{"compound": "amorphous InGaZnO4 of low density (4.75 g/cm³)", "system": "O atom (bonded to 1 In, 1 Ga and 2 Zn; 2.91 Å from the defect) at an O vacancy holding one H (charge +1; as H on metal; the missing O was bonded to 1 Ga and 2 Zn; nearest metals Ga at 1.8 Å, Zn at 2.1 Å, Zn at 2.8 Å, In at 3.1 Å and Ga at 3.7 Å)", "method": "DFT (r2SCAN)", "remark": "such values missed their lab check; a learned potential made the glass", "quadrupole coupling C_Q of ¹⁷O [MHz]": 1.56, "field-gradient asymmetry η": 0.20}